DFT results

crystal	case	functional	remark	effective correlation energy U (charge -1) [eV]
C_i near the SiO2/4H-SiC interface, polar (0001) and (000-1) faces	0.6 Å into the amorphous SiO2 from interface 2, the C face, (000-1), of 4H-SiC against SiO2, bonded to 1 C + 2 O at charge +2, bonded to 1 C + 1 H + 1 O + 1 Si at charge -2	TASK	one site in one model; includes a wider rearrangement of the stack; the defect moves or rebonds away from this site; the same calculation in HSE06 missed its lab check	0.05